First-principles data

r2SCAN gives the (112) surface of Be8AlSn7As16 (I-4) a specific surface energy of 0.87 J/m^2. r2SCAN predicts that GeNi2Sc2 (C2/c) has a shear elastic modulus of 42 GPa and a Young's modulus of elasticity of 113 GPa. r²SCAN+rVV10 predicts that As7In8MoS32 (I-4) has a bulk elastic modulus of 22 GPa. HSE06 predicts that Lu3O7Ta (C222_1) has a calculated smallest valence-to-conduction band separation at the same k-point of 5.30 eV, a calculated E_gap with SO coupling of 5.07 eV, a crystallographic density Dx of 9.61 g cm⁻³ and an energy relative to competing phases of 11 meV atom⁻¹. HSE06 gives Pb4Hf3TeO13 (R3m) a net spin moment of 0.00 μ_B/atom. r²SCAN+U predicts that Ge2MgNiO6 (R3) has a net spin moment of 0.00 μ_B/atom. r2SCAN gives a (10-13)-oriented surface of Hf2N3Y (P-3m1) a specific surface energy of 1.78 J/m^2. r2SCAN predicts that NbNiOs (P6_3/mmc) has a crystallographic density Dx of 13.60 g cm⁻³, an energy relative to competing phases of -62 meV atom⁻¹, a cohesive energy Ec of 6.66 eV/atom and a DOS(EF) of 0.42 per eV per atom.